β-Si3N4(0001) with 6.0 NH2 and 6.0 NH per nm², band of the free N-H stretch of hydrogen-bonded NH2 bonded to Hf and Si (one mode per cell) at the reacting site before the step N-HfCl(NH2)2* + NH3 → N-Hf(NH2)3* + HCl (earlier: HfCl4 binds at N-H and loses Cl as HCl, then NH3 replaces the grafted group's Cl with NH2, releasing HCl (twice)), 1.5 nm² cell by rev-vdW-DF2 (remark: such values missed their lab check in r2SCAN+rVV10) → vibrational frequency in the harmonic approximation 3351 cm^-1
H-terminated Si(100)-(2×1) (one H per dimer atom), band of the Si-H stretch of SiH bonded to three Si (the lower in wavenumber of 2 such; 3 modes per cell) at the reacting site after the step Si-H* + Hf(MeCp)2Me(OMe) → Si-Hf(MeCp)2(OMe)* + CH4, cell covering 1.2 square nanometres by DFT-PBEsol (remark: the product may have lower forms) → intensity-weighted mean harmonic frequency 2072 cm^-1
hydroxylated (101) face of α-cristobalite SiO2 with 4.9 OH nm⁻² present as single silanols, band of the O-H stretch of OH bonded to Si (the lower in wavenumber of 2 such; one mode per cell) at the reacting site after the step Zn-O-H* + HfCl4 → Zn-O-HfCl3* + HCl (earlier: ZnMe2 binds at O-H and loses Me as CH4, then H2O replaces the grafted group's Me with OH, releasing CH4), cell covering 1.6 square nanometres by DFT-PBEsol (remark: such values missed their lab check in r2SCAN+rVV10; the product may have lower forms) → vibrational frequency in the harmonic approximation 3611 cm^-1
hydroxylated α-Al2O3(0001), with 15.3 bridging OH per nm², band of the Al-O stretch of OH bonded to two Al (one mode per cell) at the reacting site after the step O-H* + SiMe2(NMe2)2 → O-SiMe2(NMe2)* + HNMe2, 1.4 nm² cell by DFT-PBEsol (remark: such values missed their lab check in r2SCAN+rVV10; the product may have lower forms; less sure, as it couples to atoms that were held) → vibrational frequency in the harmonic approximation 640 cm^-1
hydroxylated m-HfO2(-111) (2.3 terminal OH and 2.3 μ-OH per nm²), band of the O-H stretch of hydrogen-bonded OH bonded to two Hf (3 modes per cell) at the reacting site before the step O-H* + TiCl4 → O-TiCl3* + HCl, cell covering 1.3 square nanometres by r2SCAN+rVV10 (remark: such values missed their lab check in r2SCAN+rVV10) → intensity-weighted mean harmonic frequency 3109 cm^-1, vibrational wavenumber in the harmonic approximation with hydrogen exchanged for deuterium 2268 cm^-1
clean (0001) surface of ruthenium, band of the antisymmetric W-F stretch of F bonded to Ru and W (one mode per cell) at the reacting site before the step WF4* → WF3* + F* (earlier: WF6 dissociates at its bond to F, then the fragment gives F to the face), cell covering 1.0 square nanometres by r2SCAN+rVV10 (remark: such values missed their lab check in r2SCAN+rVV10) → vibrational frequency in the harmonic approximation 512 cm^-1
bare amorphous InGaZnO4, band of the antisymmetric Al-C stretch of CH3 bonded to Al (mixed with the skeletal bend at Al bonded to two C and two O; one mode per cell) at the reacting site before the step AlMe2* → AlMe* + Me* (earlier: AlMe3 monomer dissociates at its bond to Me), cell covering 1.2 square nanometres by rev-vdW-DF2 (remark: such values missed their lab check in r2SCAN+rVV10; one small patch, and a learned potential made the glass) → vibrational frequency in the harmonic approximation 654 cm^-1
bare Mo(110), gain peak (mostly the rock of CH3 bonded to N) in the infrared difference spectrum (after less before, reacting groups only, field normal to the surface, 20 cm-1 line width) of the step SiMe3(NMe2) → SiMe3* + NMe2*, 1.1 nm² cell by r2SCAN+rVV10 (remark: such values missed their lab check in r2SCAN+rVV10; the product may have lower forms) → vibrational frequency in the harmonic approximation 1195 cm^-1